DFT results

One Ar atom in amorphous SiO2 of ordinary density, built by bond switching (at one cell's lowest site, centred 3.2 Å from the nearest atom of the undisturbed glass, closest contact Ar to O 3.22 Å) was studied in rev-vdW-DF2 on r2SCAN+rVV10 geometries (remark: not checked against measurements; the glass is a bond-switching model), where its E(host + dissolved gas) − E(host) − E(free gas) equals -0.23 eV.
an extra Mg atom in amorphous SiO2 with one OH group to six Si (charge +2, Fermi level at mid-gap, mean over cells' lowest sites) was studied in DD-PBE0 on r2SCAN geometries (remark: not checked against measurements; the glass is a bond-switching model), where its dissolution energy with respect to a free Mg atom equals -3.92 eV.
One H2O molecule in BPSG oxide with atomic ratios B/Si = 3/14 and P/Si = 2/14 (simulation cell Si28B6P4O75) (at one cell's lowest site, centred 1.93 Å from the nearest atom of the undisturbed glass, closest contact H to O 1.44 Å) was studied in PBE0-D3(BJ) on r2SCAN+rVV10 geometries (remark: not checked against measurements; the glass is a bond-switching model), where its E(host + dissolved gas) − E(host) − E(free gas) equals -0.70 eV.
A Ru interstitial in diniobium nitride (Nb2N) [P-31m, no. 162] was studied in r²SCAN (remark: not checked against measurements; a lower, disordered structure isn't counted), where its impurity formation energy of Ru with μ_Ru = E_bulk(Ru) equals 5.89 eV.
One NO molecule in amorphous C96H54 (a-C:H, [H] = 36 at.%) (at one cell's lowest site, centred 2.25 Å from the nearest atom of the undisturbed glass, closest contact O to H 2.31 Å) was studied in r2SCAN on r2SCAN+rVV10 geometries (remark: not checked against measurements; the glass is a bond-switching model; the search can miss sites where the gas takes an electron or reacts), where its E(host + dissolved gas) − E(host) − E(free gas) equals -0.06 eV.
Within PBE0-D3(BJ) on r2SCAN+rVV10 geometries, one N2 molecule in a-ZrO2 (at one cell's lowest site, centred 0.74 Å from the nearest atom of the undisturbed glass, closest contact N to Zr 2.43 Å) (remark: not checked against measurements; a learned potential made the glass; bonds of the glass change; for the intact gas, which may also react with the glass) is found to have an E(host + dissolved gas) − E(host) − E(free gas) of 1.74 eV.
Within r2SCAN+rVV10 on r2SCAN geometries, an extra Zn atom in porous OSG (SiCOH) with CH3:Si = 2:3 (charge 0, mean over cells' lowest sites) (remark: not checked against measurements; the glass is a bond-switching model) is found to have an E_sol vs. bulk Zn of 1.45 eV and a dissolution energy with respect to a free Zn atom of -0.24 eV.
a single Al atom inserted into an organosilicate glass network (SiCOH) with a 2:3 ratio of methyl groups to Si atoms (charge +2, Fermi level at mid-gap, mean over cells' lowest sites) was studied in HSE06 on r2SCAN geometries (remark: not checked against measurements; the glass is a bond-switching model), where its dissolution energy with respect to a free Al atom equals -0.27 eV.
Within RPBE on r2SCAN geometries, Zr at the Al position in nickel monoaluminide (NiAl) [Pm-3m, no. 221] (remark: not checked against measurements) is found to have a dissolution energy of Zr with elemental bulk Zr and Al as reference states of 0.96 eV.
A Mg interstitial in titanium disilicide (TiSi2) [Fddd, no. 70] was studied in optB86b-vdW on r2SCAN geometries (remark: not checked against measurements; a lower, disordered structure isn't counted; it pushes an atom of Si off its site), where its impurity formation energy of Mg with μ_Mg = E_bulk(Mg) equals 3.72 eV.
Within PBE0-D3(BJ) on r2SCAN+rVV10 geometries, one Ar atom in amorphous SiO2 with one OH group to six Si (modelled as Si36O75H6) (at one cell's lowest site, centred 3.01 Å from the nearest atom of the undisturbed glass, closest contact Ar to O 3.11 Å) (remark: not checked against measurements; the glass is a bond-switching model) is found to have an E(host + dissolved gas) − E(host) − E(free gas) of -0.18 eV.
Within r²SCAN, Cr at the Al position in scandium trialuminide (Al3Sc) [Pm-3m, no. 221] (remark: not checked against measurements) is found to have a dissolution energy of Cr with elemental bulk Cr and Al as reference states of 0.70 eV.
A Ru interstitial in niobium diboride (NbB2) [P6/mmm, no. 191] was studied in r²SCAN (remark: not checked against measurements; the ideal crystal is unstable in this method; it pushes an atom of B off its site), where its impurity formation energy of Ru with μ_Ru = E_bulk(Ru) equals 6.55 eV.
Within r2SCAN on r2SCAN+rVV10 geometries, one Xe atom in Si27C18O45H54 supercell representing low-k OSG (SiCOH) with 2 terminal methyls per 3 Si (at one cell's lowest site, centred 2.93 Å from the nearest atom of the undisturbed glass, closest contact Xe to H 3.07 Å) (remark: not checked against measurements; the glass is a bond-switching model) is found to have an E(host + dissolved gas) − E(host) − E(free gas) of 0.01 eV.
Sn at the Ni position in nickel monosilicide (NiSi) [Pnma, no. 62] was studied in optB86b-vdW on r2SCAN geometries (remark: not checked against measurements), where its dissolution energy of Sn with elemental bulk Sn and Ni as reference states equals 4.32 eV.
Within r²SCAN, an added Ti atom in a-Cu50Ta50 (relaxed from the largest voids, mean over sites) (remark: not checked against measurements; a learned potential made the glass) is found to have an E_sol vs. bulk Ti of 0.42 eV.
Nitrogen trapped by the tantalum vacancy in tantalum carbide (TaC) [Fm-3m, no. 225] (N next to 5 Ta, host C displaced off the lattice sites, including the vacancy's formation, N taken from NH3 with release of H2, removed Ta referred to the pure element) was studied in PBEsol on rescaled r2SCAN geometries (remark: not checked against measurements), where its solution energy without ZPE correction equals 5.71 eV and its ZPE-corrected solution energy (ZPE from r2SCAN) equals 5.29 eV.
A Cu interstitial in cobalt disilicide (CoSi2) [Fm-3m, no. 225] was studied in r²SCAN (remark: not checked against measurements; a lower, disordered structure isn't counted; it pushes an atom of Co off its site), where its impurity formation energy of Cu with μ_Cu = E_bulk(Cu) equals 0.60 eV.
an extra Sn atom in organosilicate glass (SiCOH) with two methyl groups to three Si (charge 0, mean over cells' lowest sites) was studied in HSE06 on r2SCAN geometries (remark: not checked against measurements; the glass is a bond-switching model), where its dissolution energy with respect to a free Sn atom equals -0.75 eV.
Cu at the N position in molybdenum mononitride (MoN) [Pnma, no. 62] (rich limits set by the pure elements or spontaneous vacancies, ignoring other compounds) was studied in optB86b-vdW on r2SCAN geometries (remark: not checked against measurements; the perfect host can distort, which makes this less sure), where its dissolution energy of Cu from bulk Cu (Mo-rich) equals 3.47 eV and its dissolution energy of Cu from bulk Cu (N-rich) equals 4.55 eV.
an extra Ru atom in amorphous Hf2Si2O5N2 (charge +3, Fermi level at mid-gap, mean over cells' lowest sites) was studied in HSE06 on r2SCAN geometries (remark: not checked against measurements; a learned potential made the glass), where its dissolution energy with respect to a free Ru atom equals -1.95 eV.
an added Mo atom in a-HfAl2O5 (charge +3, Fermi level at mid-gap, mean over cells' lowest sites) was studied in r2SCAN+rVV10 on r2SCAN geometries (remark: not checked against measurements; a learned potential made the glass; the glass settled further in some cells), where its E_sol vs. bulk Mo equals 1.81 eV and its dissolution energy with respect to a free Mo atom equals -4.18 eV.
One HF molecule in amorphous fluorinated silicon oxide (SiOF) with 7 at.% fluorine (simulation cell Si36F8O68) (at one cell's lowest site, centred 2.51 Å from the nearest atom of the undisturbed glass, closest contact H to F 1.76 Å) was studied in PBE0-D3(BJ) on r2SCAN+rVV10 geometries (remark: not checked against measurements; the glass is a bond-switching model), where its E(host + dissolved gas) − E(host) − E(free gas) equals -0.33 eV.
an added Si atom in a-Ta50Si20N30 (relaxed from the largest voids, mean over sites) was studied in PBEsol on r2SCAN geometries (remark: not checked against measurements; a learned potential made the glass; the glass settled further at some sites), where its E_sol vs. bulk Si equals 0.42 eV.